Calculated properties

Within hybrid DFT (HSE06), In3AlP2As2 (Amm2) (+1.5% uniaxial strain along [001], other dimensions held) is found to have a calculated minimum vertical band gap of 1.172 eV, a strain energy per atom of 1.766 meV per atom and a uniaxial normal stress (compression negative) of 1.467 GPa.